When Pt2RhO6 (Pnnm) is calculated with r²SCAN, the volume is 10.6 Å³/atom. When cubic CsKLiAlF$_6$ (F$\bar{4}$3m) is calculated with r²SCAN, the calculated band gap is 8.23 eV. When monoclinic SrSeO$_3$ (P2$_1$/m) is calculated with PBE, the calculated band gap is 3.76 eV. When orthorhombic SrIn$_2$Po$_4$ (Cccm) is calculated with HSE06, the calculated least direct gap is 1.40 eV. When tetragonal CaLaF$_5$ (I4$_1$md) is calculated with r²SCAN, the net magnetic moment is 0.00 μB/atom. When YPdZnSi2 (I-4m2) is calculated with r²SCAN, the bulk modulus is 124 GPa. When trigonal Cs$_2$NpF$_6$ (P$\bar{3}$m1) is calculated with r²SCAN, the volume is 20.9 Å³/atom. When tetragonal Zr$_2$CuSb$_3$ (P$\bar{4}$m2) (compare: mixture) is calculated with PBE against the same mixture, the energy in PBE above the mixture of its competing phases is 53 meV per atom.